DFT results

[transition-state theory on r2SCAN+rVV10] amorphous Si3N4 with surface densities of 4.3 NH2 and 4.3 NH per nm², reaction N-H* + Ru(EtCp)2 → N-Ru(EtCp)* + EtCpH (Ru(EtCp)2 = bis(ethylcyclopentadienyl)ruthenium) at a full inhibitor layer of (3-aminopropyl)triethoxysilane (bound by APTES → SiC9H22NO3* + H*; 1.7 per nm²), 1.16 nm² cell, gas at 10 Pa (remark: not checked against measurements; an unconfirmed saddle; its edge-sharing tetrahedra may be unusually reactive; one patch of a glass that a learned potential made; the reference layer relaxed to a lower form; the separated products may be too high; the slab has a lower form; with estimated vibrations): log10 of the net rate per site in s⁻¹ at 150 °C, ignoring competing reactions = -24.1, log10 of the net rate per site in s⁻¹ at 250 °C, ignoring competing reactions = -19.7, log10 of the net rate per site in s⁻¹ at 350 °C, ignoring competing reactions = -16.8
[transition-state theory on optB88-vdW//r2SCAN+rVV10] amorphous HfO2 with 6.7 OH per nm², reaction O-H* + HfCp(NMe2)3 → O-Hf(C5H5)(NMe2)2* + HNMe2 (HfCp(NMe2)3 = (cyclopentadienyl)tris(dimethylamido)hafnium) at a full inhibitor layer of 1-octanethiol (bound by OctSH + OH* → C8H17S* + H2O; 4.2 per nm²), 1.19 nm² cell, gas at 10 Pa (remark: not checked against measurements; from a constrained structure, not a true saddle; one patch of a glass that a learned potential made; with estimated vibrations): log10 k_fwd (k_fwd in s⁻¹, adsorbed reactant) at 250 °C = -120.2
[transition-state theory on r2SCAN+rVV10] pristine (100) surface of TiN, bis(ethylcyclopentadienyl)ruthenium adsorbed on a full inhibitor layer of iodoethane (bound by EtI → C2H5* + I*; 1.7 per nm²), 1.78 nm² cell (remark: not checked against measurements; with estimated vibrations): Arrhenius activation energy E_a,des for desorption of the intact molecule, T = 250 °C = 1.70 eV, base-10 logarithm of the Arrhenius A factor for non-dissociative desorption in s⁻¹ at 250 °C = 17.8, lg(k_des/s⁻¹), molecular desorption, T = 150 °C = -2.5, lg(k_des/s⁻¹), molecular desorption, T = 250 °C = 1.4, lg(k_des/s⁻¹), molecular desorption, T = 350 °C = 4.1
[transition-state theory on r2SCAN+rVV10] pristine W(110), reaction MoCp2H2 → C10H11Mo* + H* (by C-H scission; MoCp2H2 = bis(cyclopentadienyl)dihydridomolybdenum) at a full inhibitor layer of butanethiol (bound by BuSH → C4H9S* + ½ H2; 6.1 per nm²), 1.48 nm² cell, gas at 10 Pa (remark: not checked against measurements; from a constrained structure, not a true saddle; the final products' energy is unknown; with estimated vibrations): log10 of the net rate per site in s⁻¹ at 150 °C, ignoring competing reactions = -65.8, log10 of the net rate per site in s⁻¹ at 250 °C, ignoring competing reactions = -53.4, log10 of the net rate per site in s⁻¹ at 350 °C, ignoring competing reactions = -44.9